Calculated properties

VPb3 (Pm-3n, cubic) was studied in PBEsol, where its DOS within ~0.2 eV of E_F equals 0.828 states/eV per atom and its near-E_F spin polarization equals 26.80 %. Within PBE, GaBP2 (P-4m2, tetragonal) is found to have a compression modulus of 109 GPa. Within PET-OMat-S (machine-learned potential), Ag2CdPb (F-43m) is found to have a mean atomic volume of 22.4 A^3/atom. Sr2NiMoO6 (Fm-3m, cubic) was studied in LDA, where its net magnetic moment μ equals 0.20 μB per atom.